r²SCAN gives BaUO2Br6 (P-1) a mean atomic volume of 33 Å^3/atom.
a learned potential, Reuss's bound at 300 K, on a structure that the potential relaxed and DFT didn't predicts that Cu2ZnGa (Pnma) has a KR (300 K, MLIP) of 107.1 GPa.